DFT results

With the learned potential PET-MAD (on structures that it relaxed and DFT didn't), we obtain for SrZn2Si2O7 (space group Cmcm) (ion: H, by: interstitial) a H interstitial migration energy Em (machine learning interatomic potential) of 0.31 eV.